DFT-PBEsol predicts that SrN3F in P21/m has an electron effective mass of 1.33 m0. DFT-PBEsol gives Al1 In1 Mg1 Te4 in I-4, no. 82 an electron effective mass of 0.33 m0. DFT-r2SCAN predicts that B3 Ga1 In1 P5 in Cm, no. 8 has an electron effective mass of 0.37 m0. DFT-PBEsol predicts that Cs1 F7 Lu1 Y1 in Amm2, no. 38 has an electron effective mass of 0.53 m0. r2SCAN+D3(BJ)-ATM gives Cl3 H3 S3 Ti1 Zr2 in Cm, no. 8 an electron effective mass of 1.71 m0. DFT-PBEsol gives Ba2AuP in R3m an electron effective mass of 0.39 m0. DFT-r2SCAN predicts that Al4Se3SH4 in P1 (remark: doubtful) has an electron effective mass of 0.81 m0. DFT (LDA) predicts that ordered Sn0.25Ge0.375Si0.375 in Cm, no. 8 (remark: doubtful: the gap is so narrow that the bands may be inverted) has an electron effective mass of 0.25 m0. DFT-r2SCAN predicts that O9 Sc4 Sr3 in R-3, no. 148 has an electron effective mass of 0.86 m0. HSE06+D3(BJ) predicts that In2Ga2STe3 in Pm (remark: doubtful) has an electron effective mass of 0.18 m0. rVV10 predicts that As1 Br1 Se1 in P21/m, no. 11 has an electron effective mass of 0.22 m0. DFT-PBEsol predicts that Cs1 I1 O6 Pd1 in P312, no. 149 has an electron effective mass of 1.77 m0. DFT (LDA) predicts that Li1 N1 O1 Si1 in R3m, no. 160 has an electron effective mass of 0.46 m0. DFT-r2SCAN gives Mg4Cd2TeSe5 in P1 an electron effective mass of 0.19 m0. TASK predicts that F6 Ga2 Pd1 in Fm-3m, no. 225 has an electron effective mass of 2.38 m0. LMBJ predicts that CaSnSSe in Pmm2 has an electron effective mass of 0.22 m0. r2SCAN+D3(BJ) predicts that Al2 S1 Se3 Zn1 in Cm, no. 8 has an electron effective mass of 0.23 m0. mTASK predicts that MgAgBr3 in R-3 has an electron effective mass of 0.64 m0. DFT-PBEsol gives Rb2Na2HfTe4 in C222 an electron effective mass of 1.09 m0. DFT-PBEsol predicts that Zn3S2Te in P3m1 (remark: doubtful: the gap is so narrow that the bands may be inverted) has an electron effective mass of 0.11 m0. vdW-DF-cx+U predicts that ordered BaW0.5Mo0.5O4 in I-4, no. 82 (remark: doubtful) has an electron effective mass of 1.93 m0. DFT-r2SCAN gives CuGa3P2Se2 in P-4m2 an electron effective mass of 0.11 m0. DFT-PBEsol gives Ac1 As4 Cs2 La1 Li4 in C2/m, no. 12 (remark: doubtful) an electron effective mass of 0.43 m0. r2SCAN+D3(BJ)-ATM predicts that Cu2ZnIn2Se3S2 in Cm has an electron effective mass of 0.08 m0. rMS-RPBEl gives Ag1 Ga1 H1 P1 in P3m1, no. 156 (remark: doubtful) an electron effective mass of 0.32 m0. DFT (LDA) predicts that Ca1 O2 Tl2 in R-3m, no. 166 has an electron effective mass of 1.63 m0. DFT-HSE06 predicts that Ga2Al2As3Sb in Fmm2 has an electron effective mass of 0.15 m0. DFT-PBEsol gives ordered LiSnBr0.5Cl2.5 in P1, no. 1 (remark: doubtful) an electron effective mass of 1.11 m0. SG4 predicts that Br1 F2 K3 in Immm, no. 71 has an electron effective mass of 0.47 m0. DFT-r2SCAN gives C3 In2 N6 in R32, no. 155 an electron effective mass of 1.24 m0. DFT-r2SCAN gives Sc2AlF9 in P-3m1 (remark: doubtful) an electron effective mass of 3.51 m0. DFT-r2SCAN predicts that As1 In2 O8 V1 in Amm2, no. 38 has an electron effective mass of 0.44 m0.